Computed values

amorphous SiO$_2$ surface with an OH density of 4.1 nm⁻², reaction O-H* + WF6 → O-WF5* + HF at a full inhibitor layer of (dimethylamino)trimethylsilane (bound by SiMe3(NMe2) + H* → SiC3H9* + C2H7N; 2.8 per nm²), less one molecule per cell,, supercell area 1.45 nm², p$_{gas}$ = 10 Pa; transition-state theory on rev-vdW-DF2//r²SCAN+rVV10 (remark: not checked against measurements; one patch of a glass that a learned potential made; the slab has a lower form; with estimated vibrations); Arrhenius activation energy of the reaction from the adsorbed state (400 °C): 1.01 eV; log10 of the rate constant of the reaction from the adsorbed state in s⁻¹ (400 °C): 3.9; log10 of the reverse rate constant in s⁻¹ (400 °C): 9.6; log10 of the reaction probability per collision (400 °C): -10.3